We ran LDA (VWN) on LaH3 (Fm-3m, #225) (+1% axial strain along [110] at fixed cross-section) (remark: doubtful) and found that its density of states within about 0.2 eV of the Fermi energy is 0.036 states/eV per atom.

When Sn5Ge3 (P-43m) (-2.4% biaxial strain in the (001) plane) is calculated with PBE, the density of states within about 0.2 eV of the Fermi energy is 0.070 states/eV per atom, the elastic strain energy is 8.220 meV per atom and the average in-plane normal stress (+ tensile, − compressive) is -1.796 GPa.